First-principles data

| Crystal | Symmetry | Method | Remark | Formation energy per atom [eV atom⁻¹] |
|---|---|---|---|---|
| AlMnNi5 | P4/mmm | SevenNet-l3i5 (machine-learned potential) | not the ground state | -0.16 |
| Ir5MnNb2 | Amm2 | BEEF-vdW | doubtful: it includes the strain energy of another functional's geometry | -0.53 |
| Ti2TaSiGe5 | C2 | r²SCAN | - | -0.36 |
| Cd6SSe2Te3 | C2/m | PBEsol | - | -0.35 |
| Ge2NiSi2Ta3 | Pmm2 | r²SCAN | - | -0.14 |
| Ag4AuHf | F-43m | PBEsol | - | 0.03 |
| KInI3 | R3 | WC | - | -1.16 |
| Ba2Ni2Sn | C2/c | PBEsol | - | -0.23 |